r2SCAN-D4//PBE0-D3(BJ) run on the gas-phase reaction Co(MeCp)(cod) + NH3 → Co(NH2)(cod) + MeCpH, cod: 1,5-cyclooctadiene (remark: not checked against measurements; a ground state's spin is unsure) finished: ΔrH(298 K) = 199.2 kJ mol⁻¹
DD-r2SCAN run on monoclinic HfO2 in P21/c, interstitial H next to interstitial N, in its lowest form at each charge (remark: not checked against measurements) finished: trap level Et − Ev (2+/0) = 2.45 eV, pressure coefficient of the (+2/0) transition level relative to the valence band maximum = -6 meV/GPa, d[EC − ε(+2/0)]/dP = 14 meV/GPa
transition-state theory on HSE06-D3(BJ)//r2SCAN+rVV10 run on a-SiO2 slab with 4.1 surface OH per nm², reaction MoF6 → MoF5* + F* at a full inhibitor layer of trimethoxy(propyl)silane (bound by Si(nPr)(OMe)3 + H* → SiC5H13O2* + CH4O; 2.8 per nm²), A = 1.45 nm², P = 10 Pa (remark: not checked against measurements; an inhibitor lifts off the surface, over an unknown barrier; an unconfirmed saddle; includes a rearrangement of the surface; one patch of a glass that a learned potential made; the product can fall back, so it assumes a further step that takes 1 s; the slab has a lower form; with estimated vibrations) finished: log₁₀ of the net reaction rate per surface site (s⁻¹) at 250 °C, side reactions ignored = -13.6, log₁₀ of the net reaction rate per surface site (s⁻¹) at 400 °C, side reactions ignored = -13.2, log₁₀ of the net reaction rate per surface site (s⁻¹) at 550 °C, side reactions ignored = -13.0
transition-state theory on ωB97M-V//PBE0-D3(BJ) run on gas-phase reaction Y(NEt2)3 → YH(NEt2)2 + EtN=CHMe (remark: not checked against measurements; the saddle lies below the separated products) finished: log10 of the first-order rate coefficient at the high-pressure limit, in s⁻¹, at 200 °C = 1.0, log10 of the first-order rate coefficient at the high-pressure limit, in s⁻¹, at 300 °C = 4.6, log10 of the first-order rate coefficient at the high-pressure limit, in s⁻¹, at 400 °C = 6.5
B2GP-PLYP-D3(BJ)//ωB97X-D3(BJ) run on gas-phase dissociative electron attachment e⁻ + InCl(OiPr) → In(OiPr)⁻ + Cl (remark: not checked against measurements) finished: thermochemical onset at 0 K = 1.80 eV
harmonic transition-state theory on RPBE//rev-vdW-DF2 run on reaction cyclo[CCHCHCHCH]* → CHCHCHCHC* on Si-terminated tetragonal MoSi2(112) (remark: the surface itself rearranges; the barrier may be too low, as DFT didn't follow the whole path) finished: log10 kr (s⁻¹) for the reverse reaction at 300 °C = 5.6
transition-state theory on r2SCAN-D4//PBE0-D3(BJ) run on the gas-phase reaction MoF4 + NH3 → MoF3(NH2) + HF (remark: not checked against measurements; the saddle lies below the separated products; the barrier from the reactants' complex may be much higher) finished: decadic logarithm of the rate per molecule (s⁻¹) at T = 200 °C with 100 Pa of the co-reactant = 1.1, decadic logarithm of the rate per molecule (s⁻¹) at T = 300 °C with 100 Pa of the co-reactant = 1.5, decadic logarithm of the rate per molecule (s⁻¹) at T = 400 °C with 100 Pa of the co-reactant = 1.8
PBEsol on r2SCAN+rVV10 geometries run on rutile (110) TiO2/SnO2 SL, 1/3 periodicity in cation planes, stress-free cell, space group Pm, ideal rutile frame with a ≤ b (remark: not checked against measurements) finished: mean Z*aa(O) = -2.21 e, average Born effective charge of O along the b axis = -2.21 e, mean oxygen Born dynamical charge along c = -2.53 e
PBEsol run on Au ad-cluster of 2 atoms on W(110), lowest-energy geometry found, no chemical reaction with the support (remark: the same calculation in r2SCAN+rVV10 missed its lab check) finished: average adatom–adatom binding energy per atom of the cluster, isolated-adatom reference (positive = attractive) = 0.03 eV, E_(N−1) + E1 − EN (adsorbed clusters and isolated adatom) = 0.06 eV, energy per metal atom referenced to the bulk phase of the metal = -0.42 eV, energy released per atom on forming the adsorbed cluster from free gas-phase atoms (positive if exothermic) = 4.15 eV
ωB97M-V//ωB97X-D3(BJ) run on gaseous MoCpCl2⁺, triplet, cation of: dichloro(cyclopentadienyl)molybdenum (remark: the singlet is spin-contaminated, so the true gap is probably about twice this) finished: ΔE(triplet → singlet) excluding zero-point energy = 0.22 eV
r2SCAN-D4//PBE0-D3(BJ) run on gas-phase reaction Zr(CF3)Cl3 → ZrCl3 + CF3 (remark: not checked against measurements) finished: BDE at 298 K = 255.5 kJ mol⁻¹
optB88-vdW//rev-vdW-DF2 run on TiCl3 adsorbed on the N/Ti-terminated TiN(100) surface (remark: the same calculation in rev-vdW-DF2 missed its lab check) finished: chemisorption or physisorption energy (negative if bound) = -3.41 eV, formation energy with Ti(s), HCl(g) and H2(g) as reference states = -6.33 eV